Calculated properties

* ScGe (scandium monogermanide) in Cmcm, (001) face, 16.8 Å thick film: LDA DOS within ~0.2 eV of E_F 0.542 states/eV per atom